Calculated properties

formula & space group & case & theory & remark & CBM effective mass [m_e] \\
\hline
C2As2F12N2Te4 & P21/c & at 2 GPa & LDA & - & 1.33 \\
AgAu$_2$FrK$_2$P$_2$ & C2/m & - & PBEsol & doubtful & 0.21 \\
AgCNO & Cm & - & LDA & - & 1.08 \\
Cl$_2$FNO & P2$_1$/c & - & r2SCAN+D3(BJ) & - & 1.08 \\
Zn7S2Se2Te3 & R3m & - & PBEsol & - & 0.09 \\
AlInN$_3$Sc & P3m1 & -2.4% [0001] uniaxial strain & PBEsol & - & 0.26 \\
In5AlP6 & Pm & - & HSE06 & - & 0.11 \\
C16H10ZnN4S4 & C2 & +1% biaxial strain in the (010) plane & r2SCAN+D3(BJ)-ATM & doubtful & 2.61 \\